ZrNb4N5 (C2/m) by DFT-PBEsol -> density of states within about 0.2 eV of the Fermi level 0.409 states/eV per atom
Hf₂Nb₂WC₅ (R3m), ε_biax = +0.8% in the (0001) plane by vdW-DF-cx -> density of states within about 0.2 eV of the Fermi level 0.272 states/eV per atom
Cs5AuAs2 (R-3m) by DFT-r2SCAN -> formation energy -0.54 eV/atom
CoNi2Si3 (P4/mmm) by SevenNet-0 (machine-learned potential) (remark: doubtful: it relaxed to a cell whose proportions differ from the given one's by over 8%) -> shear modulus (Hill average) 35.18 GPa, Young's modulus (Hill average) 99.89 GPa, elastic constant C11 260.1 GPa, elastic constant C12 237.9 GPa, elastic constant C13 169.9 GPa, elastic constant C33 228.1 GPa
PbHgSSe (P2/m) by DFT-r2SCAN -> reflectance at 589 nm 53.48 %, refractive index at 589 nm 4.962, extinction coefficient at 589 nm 2.668, refractive index at 193 nm 1.159, extinction coefficient at 193 nm 1.637
Zr₈Co₃Cu (C222), ε_biax = +1% in the (010) plane by DFT-r2SCAN -> volume 18.5 Å³/atom
Ge₆Si₃C (R3m) by PET-MAD-S 1.6 (machine-learned potential) -> formation energy 0.26 eV/atom
MnFe₂Al₄ (R3̄m) by PET-OMat-S (machine-learned potential) (remark: without LO-TO splitting) -> highest zone-center phonon 377 cm-1
Sc₄RhCo₃ (P4/mmm) by DFT-PBEsol -> formation energy -0.52 eV/atom
MgFeIr₂ (Fm3̄m) by DFT (LDA) -> density of states within about 0.2 eV of the Fermi level 0.593 states/eV per atom, mean Fermi velocity 3.617 10⁵ m/s, spin polarisation near the Fermi level 60.19 %, largest spin moment on one atom 2.976 μB
Cd₇BeSeTe₇ (R3m) by DFT-PBEsol -> hole mass (harmonic mean over directions) 0.181 m_e
RhPdAs (P6̄2m) by DFT-PBEsol -> density of states within about 0.2 eV of the Fermi level 0.281 states/eV per atom